Simulation summary

r2SCAN+rVV10 gives a free-standing (011) film of 4 cation layers cut from polar orthorhombic (Pca21) Hf0.5Zr0.5O2 (polar axis c, Hf and Zr in alternate planes, with 1 × (OH⁻ added on the positive face and H⁺ added on the negative face) per 37 Å² cell) (remark: not checked against measurements) a mean d(M–O_2c) at the P⁺ surface of 1.98 Å, a mean Bader charge qB of μ_2-O at the surface on the positive side of the polarization of -1.25 e, a mean d(M–O_3c) at the P⁺ surface of 2.10 Å, a mean Bader charge qB of μ_3-O at the surface on the positive side of the polarization of -1.29 e, an average length of the bond from OH to its 1 coordinating metal ion at the positive polar termination of 1.93 Å and a Bader charge averaged over OH species bonded to 1 cation at the surface with positive bound charge of -0.63 e.